## Zn4Cu2Sr9O14 (space group C2/m, monoclinic), mobile electrons
r2SCAN+SOC results
thermopower at room temperature for a doping level of 1e+18 cm⁻³: -444 μV/K
thermopower at room temperature for a doping level of 1e+19 cm⁻³: -251 μV/K
thermopower at room temperature for a doping level of 1e+20 cm⁻³: -92 μV/K

## HgAgSbSe2 (space group P21/m, monoclinic), mobile electrons
HSE06+SOC results
thermopower at room temperature for a doping level of 1e+18 cm⁻³: -600 μV/K
thermopower at room temperature for a doping level of 1e+19 cm⁻³: -407 μV/K
thermopower at room temperature for a doping level of 1e+20 cm⁻³: -229 μV/K
thermopower at room temperature for a doping level of 1e+21 cm⁻³: -57 μV/K

## ScBaS2F (space group P4/mmm, tetragonal), mobile electrons
r2SCAN+SOC results
thermopower at room temperature for a doping level of 1e+18 cm⁻³: -430 μV/K
thermopower at room temperature for a doping level of 1e+19 cm⁻³: -238 μV/K
thermopower at room temperature for a doping level of 1e+20 cm⁻³: -85 μV/K
thermopower at room temperature for a doping level of 1e+21 cm⁻³: -24 μV/K

## Rb5SiO5H (space group C2/m, monoclinic), mobile electrons
r2SCAN+SOC results
thermopower at room temperature for a doping level of 1e+18 cm⁻³: -396 μV/K
thermopower at room temperature for a doping level of 1e+19 cm⁻³: -206 μV/K
thermopower at room temperature for a doping level of 1e+20 cm⁻³: -66 μV/K

## pseudowollastonite-type SrGeO3 (space group C2/c, monoclinic), mobile electrons
r2SCAN+SOC results
thermopower at room temperature for a doping level of 1e+18 cm⁻³: -391 μV/K
thermopower at room temperature for a doping level of 1e+19 cm⁻³: -201 μV/K
thermopower at room temperature for a doping level of 1e+20 cm⁻³: -62 μV/K

## double perovskite TaInSr2O6, holes
HSE06+SOC results
thermopower at room temperature for a doping level of 1e+18 cm⁻³: 745 μV/K
thermopower at room temperature for a doping level of 1e+19 cm⁻³: 547 μV/K
thermopower at room temperature for a doping level of 1e+20 cm⁻³: 352 μV/K
thermopower at room temperature for a doping level of 1e+21 cm⁻³: 168 μV/K

## rock-salt PbTe (space group Fm-3m), holes
HSE06+SOC results
thermopower at room temperature for a doping level of 1e+18 cm⁻³: 292 μV/K
thermopower at room temperature for a doping level of 1e+19 cm⁻³: 147 μV/K
thermopower at room temperature for a doping level of 1e+20 cm⁻³: 133 μV/K
thermopower at room temperature for a doping level of 1e+21 cm⁻³: 49 μV/K

## Ti2CaO5 (space group Pmmn, orthorhombic), holes
HSE06+SOC results
thermopower at room temperature for a doping level of 1e+18 cm⁻³: 706 μV/K
thermopower at room temperature for a doping level of 1e+19 cm⁻³: 508 μV/K
thermopower at room temperature for a doping level of 1e+20 cm⁻³: 315 μV/K
thermopower at room temperature for a doping level of 1e+21 cm⁻³: 151 μV/K

## InAlSb2 (space group R3m), electrons
HSE06+SOC results
thermopower at room temperature for a doping level of 1e+18 cm⁻³: -263 μV/K
thermopower at room temperature for a doping level of 1e+19 cm⁻³: -172 μV/K
thermopower at room temperature for a doping level of 1e+20 cm⁻³: -81 μV/K

## PtCa2O4 (space group Cmmm, orthorhombic), holes
r2SCAN+SOC results
thermopower at room temperature for a doping level of 1e+18 cm⁻³: 632 μV/K
thermopower at room temperature for a doping level of 1e+19 cm⁻³: 434 μV/K
thermopower at room temperature for a doping level of 1e+20 cm⁻³: 242 μV/K
thermopower at room temperature for a doping level of 1e+21 cm⁻³: 87 μV/K

## BeHg2Te3 (space group Cmc21, orthorhombic), mobile electrons
HSE06+SOC results
thermopower at room temperature for a doping level of 1e+18 cm⁻³: -189 μV/K
thermopower at room temperature for a doping level of 1e+19 cm⁻³: -63 μV/K
thermopower at room temperature for a doping level of 1e+20 cm⁻³: -45 μV/K

## YKO2 (space group R-3m, rhombohedral), mobile electrons
r2SCAN+SOC results
thermopower at room temperature for a doping level of 1e+18 cm⁻³: -550 μV/K
thermopower at room temperature for a doping level of 1e+19 cm⁻³: -353 μV/K
thermopower at room temperature for a doping level of 1e+20 cm⁻³: -168 μV/K
thermopower at room temperature for a doping level of 1e+21 cm⁻³: -47 μV/K

## Na2BaMg(PO4)2 (space group P-3), holes
HSE06+SOC results
thermopower at room temperature for a doping level of 1e+18 cm⁻³: 771 μV/K
thermopower at room temperature for a doping level of 1e+19 cm⁻³: 573 μV/K
thermopower at room temperature for a doping level of 1e+20 cm⁻³: 376 μV/K
thermopower at room temperature for a doping level of 1e+21 cm⁻³: 193 μV/K

## Ag2Al2TeS3 (space group C2), electrons
r2SCAN+SOC results
thermopower at room temperature for a doping level of 1e+18 cm⁻³: -307 μV/K
thermopower at room temperature for a doping level of 1e+19 cm⁻³: -131 μV/K
thermopower at room temperature for a doping level of 1e+20 cm⁻³: -35 μV/K

## BaAg2SiTe2Se2 (space group C2), holes
r2SCAN+SOC results
remark: The undoped crystal's own electrons and holes change the coefficient by 10 μV/K or more up to 10¹⁸ per cm³ at 600 K and up to 10¹⁹ at 900 K, and the second set's often at heavier doping and lower temperature too. Those values hang on the gap, and on giving electrons and holes the same relaxation time. r2SCAN usually makes a gap too narrow. HSE06 gives these bands a gap of 0.93 eV
thermopower at room temperature for a doping level of 1e+18 cm⁻³: 371 μV/K
thermopower at room temperature for a doping level of 1e+19 cm⁻³: 184 μV/K
thermopower at room temperature for a doping level of 1e+20 cm⁻³: 55 μV/K

## CdBeTe2 (space group Pmn21), holes
r2SCAN+SOC results
thermopower at room temperature for a doping level of 1e+18 cm⁻³: 410 μV/K
thermopower at room temperature for a doping level of 1e+19 cm⁻³: 225 μV/K
thermopower at room temperature for a doping level of 1e+20 cm⁻³: 98 μV/K
thermopower at room temperature for a doping level of 1e+21 cm⁻³: 24 μV/K